Compound, Symmetry, Method, Result
InAlSe3, P61, HSE06, calculated lowest direct bandgap 2.70 eV; bandgap calculated with spin–orbit coupling (SOC) 2.54 eV
Mg2InAsN4, Pmn21, HSE06, calculated lowest direct bandgap 3.08 eV; bandgap calculated with spin–orbit coupling (SOC) 3.03 eV; density 4.81 g/cm³; E_hull (compound itself excluded from the hull) 12 meV per atom